When a surface Al atom (bonded to 4 O; 2.9 Å below the surface's top heavy atom; one of 2 alike) of amorphous Al2O3 surface with F at an areal density of 7.2 atoms/nm² is calculated with HSE06 ΔSCF on r²SCAN+rVV10 geometries (remark: its lab check passed, but had no case like this; one small patch, and a learned potential made the glass; the surface is metastable, as it has a lower form), the Al 2p3/2 core-level shift with respect to the substrate line is -0.68 eV.